DFT results

According to rev-vdW-DF2, BiO<sub>6</sub>Pb<sub>2</sub>Ta (space group No. 25) has an energy of formation of -1.85 eV per atom.

According to DFT-PBEsol, HfZrTi2N4 (space group Cm) (-1.5% uniaxial strain along [010]) has a longest distance from N to its first shell of neighbours of 2.277 Å and a mean transverse strain of 0.400 %.

At the DFT-PBE level, KSbO2S (space group P4mm) shows a lattice constant a of 3.831 Å, a lattice constant c of 6.715 Å, a density of 3.790 g/cm³, a mean distance to the nearest neighbour of 2.245 Å, a shortest distance from K to its first shell of neighbours of 2.791 Å and a longest distance from K to its first shell of neighbours of 2.791 Å.

At the DFT (r2SCAN) level, GeO<sub>4</sub>Si (space group No. 14) (+1.5% strain applied along the [001] axis) shows a calculated band gap of 3.83 eV.